First-principles data

At the r²SCAN level, Mg₅Pd₂Zn [Pbam] shows a unscreened plasma energy of free electrons of 5.94 eV, a least unscreened plasma energy over polarisations of 5.81 eV, a lowest plasmon of 12.05 eV, a plasmonic quality −ε1/ε2 at 633 nm of 1.3, a sunlight absorbed by an opaque piece of 22 % and a daylight through a 10 nm film of 29 %.
According to r²SCAN, AgAu₇Zn₂ [I4/mmm] has a unscreened plasma energy of free electrons of 7.27 eV, a least unscreened plasma energy over polarisations of 6.91 eV, a plasmonic quality −ε1/ε2 at 633 nm of 2.4, a sunlight absorbed by an opaque piece of 19 %, a daylight through a 10 nm film of 41 % and a width of hyperbolic range of 0.00 eV.
According to r²SCAN, Hf₂TiAl₃ [P6₃/mmc] has a unscreened plasma energy of free electrons of 2.32 eV, a least unscreened plasma energy over polarisations of 1.94 eV, a lowest plasmon of 16.62 eV, a plasmonic quality −ε1/ε2 at 633 nm of 0.00, a sunlight absorbed by an opaque piece of 43 % and a daylight through a 10 nm film of 24 %.
According to r²SCAN, Ca₃Mg₂In₃ [Immm] has a unscreened plasma energy of free electrons of 3.92 eV, a least unscreened plasma energy over polarisations of 3.49 eV, a lowest plasmon of 11.12 eV, a plasmonic quality −ε1/ε2 at 633 nm of 0.32, a sunlight absorbed by an opaque piece of 36 % and a daylight through a 10 nm film of 22 %.
According to r²SCAN, Ti₅GaAs₂ [I4/mcm] has a unscreened plasma energy of free electrons of 2.51 eV, a least unscreened plasma energy over polarisations of 1.55 eV, a lowest plasmon of 18.89 eV, a plasmonic quality −ε1/ε2 at 633 nm of 0.01, a sunlight absorbed by an opaque piece of 45 % and a daylight through a 10 nm film of 28 %.
At the r²SCAN level, CaNiGa2 [Cmcm] shows a unscreened plasma energy of free electrons of 5.03 eV, a least unscreened plasma energy over polarisations of 3.86 eV, a lowest plasmon of 13.66 eV, a plasmonic quality −ε1/ε2 at 633 nm of 0.37, a sunlight absorbed by an opaque piece of 40 % and a daylight through a 10 nm film of 37 %.
At the r²SCAN level, MnIr₃ [I4/mmm] shows a unscreened plasma energy of free electrons of 5.24 eV, a least unscreened plasma energy over polarisations of 3.61 eV, a plasmonic quality −ε1/ε2 at 633 nm of 0.07, a sunlight absorbed by an opaque piece of 30 %, a daylight through a 10 nm film of 10 % and a width of hyperbolic range of 0.00 eV.
At the r²SCAN level, Ti₃Ta [Pmm2] shows a unscreened plasma energy of free electrons of 4.00 eV, a least unscreened plasma energy over polarisations of 3.40 eV, a lowest plasmon of 9.33 eV, a sunlight absorbed by an opaque piece of 41 %, a daylight through a 10 nm film of 20 % and a width of hyperbolic range of 0.00 eV.
At the r²SCAN level, RuZn₁₅ [P6̄m2] shows a unscreened plasma energy of free electrons of 5.21 eV, a lowest plasmon of 13.91 eV, a sunlight absorbed by an opaque piece of 30 %, a daylight through a 10 nm film of 12 %, a width of hyperbolic range of 0.00 eV and a mean interband ε2 from 800 to 2500 nm of 53.
At the r²SCAN level, YMgNi4 [F-43m] shows a unscreened plasma energy of free electrons of 3.58 eV, a lowest plasmon of 8.67 eV, a plasmonic quality −ε1/ε2 at 633 nm of 0.69, a sunlight absorbed by an opaque piece of 37 %, a daylight through a 10 nm film of 31 % and a mean interband ε2 from 800 to 2500 nm of 53.
According to r²SCAN, Zr3Ni2RhZn3 [P-62m] has a unscreened plasma energy of free electrons of 3.40 eV, a least unscreened plasma energy over polarisations of 3.22 eV, a lowest plasmon of 14.69 eV, a sunlight absorbed by an opaque piece of 43 %, a daylight through a 10 nm film of 18 % and a width of hyperbolic range of 0.00 eV.
At the r²SCAN level, Sc6CuAg5 [Immm] shows a unscreened plasma energy of free electrons of 4.81 eV, a least unscreened plasma energy over polarisations of 4.71 eV, a lowest plasmon of 11.32 eV, a plasmonic quality −ε1/ε2 at 633 nm of 0.35, a sunlight absorbed by an opaque piece of 41 % and a daylight through a 10 nm film of 53 %.
At the r²SCAN level, polydymite (trinickel tetrasulfide) shows a unscreened plasma energy of free electrons of 2.90 eV, a lowest plasmon of 22.13 eV, a plasmonic quality −ε1/ε2 at 633 nm of 0.30, a sunlight absorbed by an opaque piece of 43 %, a daylight through a 10 nm film of 32 % and a mean interband ε2 from 800 to 2500 nm of 31.
At the r²SCAN level, Mg₄Rh [Pbam] shows a unscreened plasma energy of free electrons of 5.69 eV, a least unscreened plasma energy over polarisations of 5.27 eV, a lowest plasmon of 11.25 eV, a plasmonic quality −ε1/ε2 at 633 nm of 0.53, a sunlight absorbed by an opaque piece of 29 % and a daylight through a 10 nm film of 30 %.
According to r²SCAN, MgZrAs₂ [R3̄m] has a unscreened plasma energy of free electrons of 2.64 eV, a least unscreened plasma energy over polarisations of 2.38 eV, a lowest plasmon of 0.60 eV, a width of clear window above plasmon of 0.19 eV, a plasmonic quality −ε1/ε2 at 633 nm of 0.13 and a sunlight absorbed by an opaque piece of 56 %.
At the r²SCAN level, La₂Mo₂Si₂C [C2/m] shows a unscreened plasma energy of free electrons of 1.88 eV, a least unscreened plasma energy over polarisations of 1.49 eV, a lowest plasmon of 15.16 eV, a sunlight absorbed by an opaque piece of 49 %, a daylight through a 10 nm film of 24 % and a width of hyperbolic range of 0.00 eV.